{"compound": "clean m-HfO2(001)", "system": "surface Hf atom (bonded to 5 O, and to Cl of the adsorbate; 0.7 Å below the adsorbate-free surface's top heavy atom) beside reacted TaCl5 (split into Cl4Ta (on Hf and O) and Cl (on Hf)), adsorbate coverage of 0.95 per nm²", "method": "HSE06 ΔSCF on r2SCAN+rVV10 geometries", "remark": "its lab check passed, but had no case like this; the surface is metastable, as it has a lower form; its calibration, in a metal, may not carry over; other products may be lower; less sure for a transition metal in a compound", "E_B(Hf 4f7/2) (adsorbate-free surface E_vac = 0, calibrated to one experimental line) [eV]": 22.32}